Formula  Case  Functional  Remark  Triplet–quintet electronic energy gap, E(triplet) − E(quintet) [eV]
gaseous Fe(PF3)  name: (trifluorophosphine)iron  B2GP-PLYP-D3(BJ)//ωB97X-D3(BJ)  the triplet is spin-contaminated, so the true gap may differ much; a ground state's spin is unsure  0.15
gaseous Mo(OAc)3⁻  quintet, anion of: tris(acetato)molybdenum  ωB97M-V//ωB97X-D3(BJ)  -  0.32
gaseous Fe(dmbd)  name: (2,3-dimethylbutadiene)iron  r2SCAN-D4//ωB97X-D3(BJ)  the triplet is spin-contaminated, so the true gap may differ much  0.40
gaseous V(NEtMe)  name: (ethylmethylamido)vanadium  PBE0-D3(BJ)//ωB97X-D3(BJ)  the triplet is spin-contaminated, so the true gap may differ much  0.68